Computed values

GGA-PBEsol gives the (010) surface of orthorhombic Ba₃Al₂Si₂ (space group Immm) (thickness t = 7.5 Å) a mean nearest-neighbor separation of 2.896 Å, a slab thickness between the outermost nuclei of 5.365 Å and a smallest interatomic separation of 2.494 Å.
GGA-PBEsol gives a (11-20) film of CoNiSi4 (about 9 Å thick ({110} on the underlying cubic axes), with Ir for the outermost Co) a mean nearest-neighbor separation of 2.304 Å, a thickness excluding van der Waals radii of 7.732 Å and a substituent–host NN distance in the slab of 2.367 Å.
GGA-PBEsol gives the (010) surface of monoclinic ordered In₀.₈Al₀.₂P₀.₆As₀.₄ (space group Cm) (thickness t = 4.2 Å) a mean nearest-neighbor separation of 2.444 Å, a slab thickness between the outermost nuclei of 3.083 Å and a smallest interatomic separation of 2.339 Å.
GGA-PBEsol gives the (110) surface of tetragonal NbAs (space group I4₁md) (thickness t = 6.1 Å) a mean nearest-neighbor separation of 2.546 Å, a slab thickness between the outermost nuclei of 5.007 Å and a smallest interatomic separation of 2.442 Å.
GGA-PBEsol predicts that a (110) slab of GeSe₂ (around 7 angstroms thick, outermost selenium swapped out for sulfur) has a mean nearest-neighbor separation of 2.384 Å, a thickness excluding van der Waals radii of 6.110 Å and a substituent–host NN distance in the slab of 2.201 Å.
GGA-PBEsol gives the (111) surface of L12 PtAu₃ (thickness t = 9.3 Å) a mean nearest-neighbor separation of 2.818 Å, a slab thickness between the outermost nuclei of 7.063 Å and a smallest interatomic separation of 2.795 Å.
GGA-PBEsol gives the (10-10) surface of Ta2NbC3 (space group P-3m1) (5.4 Å film) a mean nearest-neighbor separation of 2.040 Å, a slab thickness between the outermost nuclei of 4.290 Å and a smallest interatomic separation of 2.008 Å.
GGA-PBEsol gives the (110) surface of zinc-blende BAs (thickness t = 6.8 Å) a mean nearest-neighbor separation of 2.023 Å, a slab thickness between the outermost nuclei of 5.423 Å and a smallest interatomic separation of 1.999 Å.
GGA-PBEsol predicts that the (11-20) surface of rhombohedral La₂SbBi (space group R-3m) (thickness t = 6.9 Å) has a mean nearest-neighbor separation of 3.195 Å, a slab thickness between the outermost nuclei of 4.815 Å and a smallest interatomic separation of 3.133 Å.
GGA-PBE gives the (10-10) surface of hexagonal WSiC₂ (space group P6₃mc) (thickness t = 8.1 Å) a mean nearest-neighbor separation of 1.897 Å, a slab thickness between the outermost nuclei of 7.508 Å and a smallest interatomic separation of 1.809 Å.
GGA-PBEsol gives the (001) surface of TiSi2-type TiGe₂ (thickness t = 8.7 Å) a mean nearest-neighbor separation of 2.608 Å, a slab thickness between the outermost nuclei of 6.754 Å and a smallest interatomic separation of 2.564 Å.
GGA-PBEsol predicts that the (10-10) surface of trigonal PbSn₂SSe₂ (space group P-3m1) (thickness t = 7.3 Å) has a mean nearest-neighbor separation of 2.735 Å, a slab thickness between the outermost nuclei of 6.585 Å and a smallest interatomic separation of 2.626 Å.
GGA-PBE predicts that the (11-20) surface of hexagonal close-packed Al (thickness t = 21.5 Å) has a mean nearest-neighbor separation of 2.804 Å, a slab thickness between the outermost nuclei of 19.74 Å and a smallest interatomic separation of 2.750 Å.
GGA-PBEsol gives the (11-20) surface of rhombohedral ordered In₀.₄Ga₀.₂Al₀.₄As (space group R3m) (thickness t = 6.2 Å) a mean nearest-neighbor separation of 2.484 Å, a slab thickness between the outermost nuclei of 4.845 Å and a smallest interatomic separation of 2.430 Å.
LDA gives the (110) surface of ZnTe (space group F-43m) (8.5 Å film) a mean nearest-neighbor separation of 2.547 Å, a slab thickness between the outermost nuclei of 6.771 Å and a smallest interatomic separation of 2.538 Å.
r²SCAN gives the (100) surface of orthorhombic HfZrN (space group Cmmm) (thickness t = 7.5 Å) a mean nearest-neighbor separation of 2.212 Å, a slab thickness between the outermost nuclei of 6.495 Å and a smallest interatomic separation of 2.149 Å.